Computed values

Calculations on interstitial H in Ti (space group P63/mmc) (another low site, H next to 4 Ti, 1.76 Å from the nearest ideal Ti site) with r2SCAN yield a minimum H-Ti distance of 1.84 angstrom.
With r2SCAN+rVV10, we obtain for atomic H adsorbed on hydroxylated anatase TiO2(001), with 4.7 terminal OH per nm² (coverage 0.78 per nm²) (remark: not checked against measurements; a self-trapped state could be lower; the gap nearly closes, so it's sensitive to the cell and method; the real surface's reconstruction is left out) an adsorption energy (negative if bound) of -2.44 eV and an adsorption energy relative to ½ H₂ of -0.10 eV.
With r2SCAN+rVV10, we obtain for t-phase HfO₂ (space group P42/nmc) with 3.12 cation% Al and 3.12 cation% Nb (stress-free, one quasi-random Hf30AlNbO64 cell) (remark: the tetragonal cell is distorted, and is tetragonal only on average; the cell is held, and may deform if free) an average transverse effective charge Z*_T of Al of 3.24 e, an average transverse effective charge Z*_T of Hf of 5.24 e, an average transverse effective charge Z*_T of Nb of 6.11 e and an average transverse effective charge Z*_T of O of -2.60 e.
With LAK on r2SCAN geometries, we obtain for an O atom (bonded to 1 In, 1 Ga and 1 Zn; 2.83 Å from the defect) at an O vacancy holding one H (charge -1; as H on metal; the missing O was bonded to 1 Ga and 2 Zn; nearest metals Ga at 1.8 Å, Zn at 2.0 Å, Zn at 2.7 Å, Ga at 3.0 Å and Ga at 3.3 Å) in melt-quenched amorphous InGaZnO₄ (quench rate 3 K/ps) (remark: such values missed their lab check; a learned potential made the glass; metals trap two of the electrons, and in HSE06 such forms are almost never as stable as charge +1; includes a lasting rearrangement of the glass) a NQCC C_Q for ¹⁷O of 4.23 MHz.